PET-OMat-S (machine-learned potential) predicts that Al2B3N3P2 in I-4m2 has an elastic modulus C44 of 68.28 GPa, a Poisson's ratio (Hill) of 0.284, a Vickers hardness (empirical model) of 13.68 GPa, a polycrystalline longitudinal sound velocity of 9.759 km/s, a S-wave velocity of the polycrystalline material of 5.360 km/s and a Debye temperature from elastic constants of 825.0 K. PET-OMat-S (machine-learned potential) gives Fe3Ta2Hf in P4/mmm (keeping the NbTa2Fe3 lattice) an elastic modulus C44 of 66.07 GPa, a Poisson's ratio (Hill) of 0.346, a polycrystalline longitudinal sound velocity of 4.679 km/s, a S-wave velocity of the polycrystalline material of 2.269 km/s and a Debye temperature from elastic constants of 311.8 K. EAM (force field) gives TiPt7 in P-6m2 an elastic modulus C44 of 37.15 GPa, a Poisson's ratio (Hill) of 0.397, a polycrystalline longitudinal sound velocity of 4.091 km/s, a S-wave velocity of the polycrystalline material of 1.694 km/s and a Debye temperature from elastic constants of 229.3 K. r2SCAN meta-GGA predicts that FeCoGa in I4mm (remark: doubtful) has an elastic modulus C44 of 97.98 GPa, an orbital magnetic moment of the most magnetic element of 0.059 μB, a Poisson's ratio (Hill) of 0.307, a polycrystalline longitudinal sound velocity of 5.364 km/s, a S-wave velocity of the polycrystalline material of 2.832 km/s and a Debye temperature from elastic constants of 409.9 K. MACE-MPA-0 (machine-learned potential) gives RuNbSr8O12 in R-3 an elastic modulus C44 of 43.69 GPa, a Poisson's ratio (Hill) of 0.293, a polycrystalline longitudinal sound velocity of 5.368 km/s, a S-wave velocity of the polycrystalline material of 2.904 km/s and a Debye temperature from elastic constants of 386.3 K. EAM (force field) gives Ag6Cu in R-3 an elastic modulus C44 of 29.02 GPa, a Poisson's ratio (Hill) of 0.364, a polycrystalline longitudinal sound velocity of 3.934 km/s, a S-wave velocity of the polycrystalline material of 1.817 km/s and a Debye temperature from elastic constants of 239.4 K. MACE-MPA-0 (machine-learned potential) predicts that Zr6TiLu in P-6m2 has an elastic modulus C44 of 36.61 GPa, a Poisson's ratio (Hill) of 0.314, a polycrystalline longitudinal sound velocity of 4.406 km/s, a S-wave velocity of the polycrystalline material of 2.295 km/s and a Debye temperature from elastic constants of 268.9 K. PET-MAD-S 1.6 (machine-learned potential) gives Ga3B3As4P2 in P3m1 an elastic modulus C44 of 62.65 GPa, a Poisson's ratio (Hill) of 0.206, a Vickers hardness (empirical model) of 10.68 GPa, a polycrystalline longitudinal sound velocity of 6.275 km/s, a S-wave velocity of the polycrystalline material of 3.817 km/s and a Debye temperature from elastic constants of 486.4 K.